First-principles data

[RPBE] Ir3In6Te (Fmm2) (remark: −1.95 eV and −2.18 eV on other faces): ΔE_ads(CO) at the RPBE level = -1.71 eV
[RPBE] Pb3Er8Bi5Te24(001) slab (Cm): ΔE_ads(CO) at the RPBE level = -0.01 eV, ΔE_ads(COOH) at the RPBE level = 0.08 eV, CO adsorption energy minus COOH adsorption energy using the RPBE functional = -0.09 eV
[RPBE] Ca2Hg5In(001) slab (Pmmn) (remark: relaxed again to a volume 14% larger than its try's): ΔE_ads(CO) at the RPBE level = -0.33 eV
[RPBE] KTi2As2O(001) slab (I4/mcm), slab: large: ΔE_ads(CO) at the RPBE level = -0.15 eV